DFT results

Task: estimate the OFR2 result for Ag3MoS4 (Fmm2).
Answer: DOS near EF (about ±0.4 eV) 0.420 states/eV per atom

Q: What does GGA-PBEsol give for Co substituting for Ni in IrNi3Si4 (R3) (1 in 12)?
A: The energy of substitution is -0.49 eV.

Task: estimate the HSE result for the (100) AuKTe2 surface (P4/mbm) (8.0-Å-thick slab).
Answer: electron affinity (EA) 4.14 eV

Task: estimate the r²SCAN result for a neutral Pt vacancy (site 2 of 4) in ZnPt8Sr3 (Cm) (simulation box of 36 atoms).
Answer: DOS near EF (about ±0.4 eV) 0.468 states/eV per atom

Q: What does GAM give for a neutral N vacancy in TaTi3N (Pm-3m) (pure-element reservoirs, 40-atom supercell) (remark: doubtful: it includes the strain energy of another functional's geometry)?
A: The formation energy E_f is 2.66 eV.

Task: estimate the PBEsol+DMFT result for CuCaBaO3 (C2/m).
Answer: computed Eg 0.00 eV

Q: What does HSE give for the (11-20) Cu2Co surface (P-6m2) (4.9-Å-thick slab)?
A: The workfunction is 4.32 eV.

Task: estimate the GGA-PBEsol result for ordered HfPdCuIn0.5Ga0.5 (P-4m2).
Answer: DOS near EF (about ±0.4 eV) 0.382 states/eV per atom

Q: What does HISS give for the (100) Al3V4 surface (I4/mmm) (7.8-Å-thick slab)?
A: The DOS near EF (about ±0.2 eV) is 0.448 states/eV per atom.

Task: estimate the r2SCAN+rVV10 result for Cu substituting for Pd in PdAl (P213) (1 in 16).
Answer: DOS near EF (about ±0.4 eV) 0.210 states/eV per atom

Task: estimate the r2SCAN+rVV10 result for a 2D sheet of Ge2PtSe2Te2 (C2/m) (number of layers: 3).
Answer: electron affinity (EA) 4.93 eV

Task: estimate the mBEEF result for the (100) TiZr2N2 surface (C2/m) (9.2-Å-thick slab).
Answer: workfunction 2.88 eV